DFT results

amorphous LaAlO3, reaction Al-O + HF → Al-F + H-O of one molecule with one Al-O bond, at one 1.77 Å bond picked as typical, with the attacked Al bonded to 4 O, and the leaving O to 1 Al and 3 La at angles of 98°, 101° and 139° to the bond, in the product / r²SCAN+rVV10 (remark: a learned potential made the glass; other bonds change too; the molecule falls apart with no barrier; the attacked bond doesn't fully break) / Al···O separation of the attacked centre and the leaving atom: 1.87 Å / distance from the molecule-derived F to the attacked Al site: 1.94 Å / separation between the incoming molecule's F and the transferred H: 2.09 Å / distance of the transferred hydrogen atom from the leaving oxygen atom: 1.00 Å